Simulation summary

PBE predicts that ordered Sn0.5Ge0.5Se0.5Te0.5 in R3m, rhombohedral (-1% biaxial strain in the (11-20) plane) (remark: doubtful: the gap is so narrow that the bands may be inverted) has a hole effective mass (harmonic mean over directions) of 0.144 m_0.
LDA gives ordered In0.25Ga0.75S in P3m1, trigonal a hole effective mass (harmonic mean over directions) of 0.321 m_0.
r2SCAN+D3(BJ) gives β-Ge3N4 in P63/m (remark: doubtful) a hole effective mass (harmonic mean over directions) of 6.527 m_0.
revTPSS gives Cd2H2O5Si in Imm2, orthorhombic a hole effective mass (harmonic mean over directions) of 2.413 m_0.
WC predicts that Al2PAs in P3m1 has a hole effective mass (harmonic mean over directions) of 0.327 m_0.
PBEsol gives MgO5TiZr in Amm2, orthorhombic (+4.5% shear strain between [100] and [010]) a hole effective mass (harmonic mean over directions) of 3.253 m_0, an energy relative to the unstrained structure of 5.996 meV per atom and a shear stress τ of 3.456 GPa.
r2SCAN gives ScPb2NbO6 in Amm2 (-1.5% biaxial strain in the (001) plane) a hole effective mass (harmonic mean over directions) of 0.597 m_0, an energy relative to the unstrained structure of 5.609 meV per atom and an average in-plane normal stress (+ tensile, − compressive) of -4.088 GPa.
LDA gives Ge3Hf3N16Si6 in P1, triclinic a hole effective mass (harmonic mean over directions) of 2.203 m_0.
r2SCAN predicts that ordered Ga0.5Al0.5Sb in Pmc21, orthorhombic has a hole effective mass (harmonic mean over directions) of 0.157 m_0.
mBJ gives ordered KIn0.5Ga0.5Se2 in I-42m, tetragonal a hole effective mass (harmonic mean over directions) of 0.959 m_0.
PBE predicts that HfO5Se in Pnma, orthorhombic (remark: doubtful) has a hole effective mass (harmonic mean over directions) of 1.726 m_0.
r2SCAN predicts that a 2D form of BrGaS (+1% biaxial strain in its plane) has a hole effective mass (harmonic mean over directions) of 0.451 m_0, an energy relative to the unstrained structure of 1.610 meV per atom and an average in-plane stress (tensile positive) of 0.977 N/m.
PBEsol+D3(BJ) gives ordered GaTe0.25Se0.75 in P3m1, trigonal (at 3 GPa) a hole effective mass (harmonic mean over directions) of 0.133 m_0.
PBEsol predicts that ordered Na0.5Li0.5GaSe2 in C2221, orthorhombic has a hole effective mass (harmonic mean over directions) of 0.589 m_0.
r2SCAN gives ordered HfSn0.5Ge0.5O4 in Cmmm, orthorhombic (+0.75% biaxial strain in the (010) plane) a hole effective mass (harmonic mean over directions) of 1.745 m_0.
PBE+D3(BJ) predicts that Br6K5Rb in C2/m, monoclinic has a hole effective mass (harmonic mean over directions) of 1.313 m_0.
r2SCAN predicts that CuGa2LiSe4 in I-4, tetragonal has a hole effective mass (harmonic mean over directions) of 0.469 m_0.
PBE gives ordered CdScIn0.5Ga0.5O4 in C2/m, monoclinic (-1% biaxial strain in the (010) plane) (remark: doubtful) a hole effective mass (harmonic mean over directions) of 1.510 m_0.
r2SCAN+rVV10 predicts that OSn in Pmn21, orthorhombic has a hole effective mass (harmonic mean over directions) of 0.727 m_0.
optB88-vdW gives ordered PbTi0.5Zr0.5O3 in Pmm2, orthorhombic (remark: doubtful) a hole effective mass (harmonic mean over directions) of 0.545 m_0.
revPBE+D3(BJ) predicts that NaInO2 in R-3m (-1% uniaxial strain along [11-20]) (remark: doubtful) has a hole effective mass (harmonic mean over directions) of 1.600 m_0.
LDA predicts that SnSi5 in Imm2 (remark: doubtful: the gap is so narrow that the bands may be inverted) has a hole effective mass (harmonic mean over directions) of 0.194 m_0.
LDA gives ordered MgS0.6Se0.4 in I-4m2, tetragonal (remark: doubtful) a hole effective mass (harmonic mean over directions) of 0.655 m_0.
LAK predicts that SnGeO4 in P21/c has a hole effective mass (harmonic mean over directions) of 1.520 m_0.